{"formula": "Cu (copper)", "sg": "Fm-3m, cubic", "case": "ordered Li-for-Cu substitution (1 per 16 Cu sites), neutral Cu15Li cell of space group Im-3m, uniaxial tension along [110], other stress components relaxed", "xc": "PBEsol", "true tensile stress (at 10% tensile strain) [GPa]": 4.50}
{"formula": "Mo", "sg": "Im-3m", "case": "ordered alloy with Fe on 1 of 16 Mo sites, neutral Mo15Fe cell of symmetry Pm-3m, in tension along [100], other stresses relaxed", "xc": "r2SCAN", "true tensile stress (at 1% tensile strain) [GPa]": 3.67, "true tensile stress (at 2.5% tensile strain) [GPa]": 8.72, "true tensile stress (at 5% tensile strain) [GPa]": 16.1, "true tensile stress (at 7.5% tensile strain) [GPa]": 22.0, "true tensile stress (at 10% tensile strain) [GPa]": 26.3, "true tensile stress (at 11.2% tensile strain) [GPa]": 27.4}